In the lab, SiC (cubic, F-43m) at ambient pressure shows a smallest direct gap of 6.0 eV (300 K). According to HSEsol, silicon carbide [I2$_{1}$2$_{1}$2$_{1}$] (at 15 gigapascals) (remark: doubtful: the k-points may have missed a band edge, or a crossing of bands) has a calculated smallest direct gap of 0.156 eV. At the HISS level, CoAsTe [Pmn2$_{1}$] (remark: doubtful) shows a calculated smallest direct gap of 0.631 eV. At the hybrid DFT (HSE06) level, BaCaIn2Al2Te8 [P422, No. 89] (under biaxial strain of -3% in the (001) plane) shows a calculated smallest direct gap of 1.605 eV. Measurements on unstrained InSe (rhombohedral, R3m) find a smallest direct gap of 1.35 eV. At the LDA (VWN) level, gamma-indium monoselenide (uniaxially strained by +1.5% along [1$\bar{1}$00]) (remark: doubtful: the gap is so narrow that the bands may be crossed or inverted) shows a calculated smallest direct gap of 0.091 eV.